Computed values

Within DD-r²SCAN, a Nb–F defect pair (Nb_Hf–F_O) in monoclinic hafnium dioxide (in its lowest form at each charge) (remark: the pair may not be bound; not checked against measurements) is found to have an Ω_rel for q = +2 with EF at the valence-band maximum of -4.3 Å³, an Ω_rel for q = +2 with EF at the conduction-band minimum of -1.8 Å³, a strain derivative of the defect formation energy, dE_f/dε, for biaxial tension in the (001) plane, q = +2, EF at the VBM of 112 meV/% and a rate of change of formation energy with axial tensile strain, stress applied along [100] only, charge +2, electron chemical potential at the valence band maximum of 104 meV/%.